* Ca3GeO (Imma), neutral calcium vacancy (11-fold site), 30 atoms per supercell, pure elements as reference: MACE-MPA-0 (machine-learned potential) energy of formation 1.27 eV
* MgZn3F8 (Immm), neutral fluorine vacancy (site 1 of 3), 36 atoms per supercell, pure elements as reference: GGA-PBEsol (remark: doubtful) energy of formation 5.65 eV
* MgCdSSe (Pmm2), neutral cadmium vacancy, 32 atoms per supercell, pure elements as reference: r²SCAN energy of formation 4.16 eV
* W3MoSe8 (P-6m2), neutral Se-on-W antisite (site 2 of 2), 36-atom cell, from the pure elements: rev-vdW-DF2 energy of formation 4.60 eV
* In2GaAlO6 (P-6m2), neutral oxygen vacancy (next to 1 Ga and 3 In), 30 atoms per supercell, pure elements as reference: MACE-MPA-0 (machine-learned potential) energy of formation 4.79 eV
* In2Ga3AlN6 (P3m1), neutral indium vacancy (site 1 of 2), 36 atoms per supercell, pure elements as reference: GGA-PBE energy of formation 5.42 eV
* alpha-germanium(IV) nitride, neutral nitrogen vacancy (site 3 of 4), supercell of 28 atoms, under nitrogen-rich conditions: BLYP (remark: doubtful: it includes the strain energy of another functional's geometry) energy of formation 1.78 eV
* HfZr2TiN4 (Pmm2), neutral nitrogen vacancy (site 1 of 4), 32 atoms per supercell, pure elements as reference: MACE-MPA-0 (machine-learned potential) energy of formation 2.96 eV
* Si3GeO8 (Cmmm), neutral O vacancy (site 2 of 3), 24-atom cell, from the pure elements: SevenNet-l3i5 (machine-learned potential) energy of formation 4.36 eV
* HfTa2C3 (Immm), neutral hafnium vacancy, 30 atoms per supercell, pure elements as reference: DFT-LDA energy of formation 6.06 eV
* NbMo2S3Se3 (P3m1), neutral S-on-Mo antisite (site 1 of 2), 36-atom cell, from the pure elements: PET-OMAD-S (machine-learned potential) (remark: doubtful: it includes the strain energy of another functional's geometry) energy of formation 5.22 eV
* Cd2SeTe (P-4m2), neutral tellurium vacancy, referenced to the elemental phases, 32 atoms per supercell, biaxial ε∥ = +2% in (001): PET-OMat-S (machine-learned potential) energy of formation 2.24 eV